At the PBEsol on r2SCAN geometries level, P_Rh at the (111) intrinsic stacking fault in Rh in Fm-3m (remark: not checked against measurements; a lower structure may be missing) shows a segregation energy at the site closest to the fault plane (negative = bound) of -0.121 eV.
At the rev-vdW-DF2 level, the Ti adatom at the Se surface of suspended single-layer Janus 2H-WSSe shows a thermodynamically stable charge state with the Fermi level at mid-gap of 0.00 e.
At the rev-vdW-DF2 level, the reaction AlH2(Me-amd)* → AlH(Me-amd)* + H* on Cu(111) (Me-amd: N,N'-dimethylacetamidinate) (remark: this method missed its lab check; no saddle, as the path falls straight to the products; a reactant or product has no intact minimum) shows a top of the proposed energy profile, with the gas-phase reactant as the zero of energy of -1.58 eV.
At the HSE06 hybrid DFT level, N substituting for Se in free-standing monolayer 2H-MoSe2 (remark: not checked against measurements) shows an E_form (neutral, N2(g) and Se(s) reservoirs) of 1.89 eV.
At the B2GP-PLYP-D3(BJ)//ωB97X-D3(BJ) level, the gas-phase ion-pair formation e⁻ + SnH3(NMe2) → SnH2(NMe2)⁺ + H⁻ + e⁻ (remark: not checked against measurements) shows a 0 K thermochemical threshold energy of 8.94 eV.
According to transition-state theory on HSE06-D3(BJ)//r2SCAN+rVV10, the etch step (*N)2(*NH)Si(CH3) + H2O(g) → (*N)2Si(CH3)(OH)···*NH2 (H2O adding across the Si-N back bond (to *NH)) on β-Si3N4(0001) with surface group densities of 6.0 nm⁻² for NH2 and 6.0 nm⁻² for NH (1.50 nm² surface cell) (remark: r2SCAN+rVV10 missed its lab check on barriers) has a log base 10 of the number of barrier crossings per second per open site from the gas at 25 °C and 1 Torr of -27.0, a log base 10 of the number of barrier crossings per second per open site from the gas at 250 °C and 1 Torr of -14.7, a log base 10 of the number of barrier crossings per second per open site from the gas at 600 °C and 1 Torr of -8.1, a log10 of the rate constant in s⁻¹ for passage from the adsorbed state through the TS at 25 °C of -23.6, a log10 of the rate constant in s⁻¹ for passage from the adsorbed state through the TS at 250 °C of -8.3 and a log10 of the rate constant in s⁻¹ for passage from the adsorbed state through the TS at 600 °C of -0.2.
At the RPBE on rescaled rev-vdW-DF2 geometries level, subsurface interstitial N under the Al-terminated RuAl(100) surface (1.4 N atoms/nm², most stable site 2.15 to 4.3 Å deep) (remark: the same calculation in rev-vdW-DF2 missed its lab check on pure metals) shows an energy change on absorbing one nitrogen atom from NH3 gas, leaving 3/2 H2 in the gas phase (negative if energy is released) of 1.86 eV and an energy difference ΔE with respect to N at the surface adsorption site of 1.22 eV.
According to rev-vdW-DF2, the reaction Ir(acac)* + O* → Ir(CH3C(O)CC(CH3)O)* + OH* on Ir(211) (acac: acetylacetonate) (remark: this method missed its lab check) has an Ea relative to separately adsorbed reactants of 1.65 eV.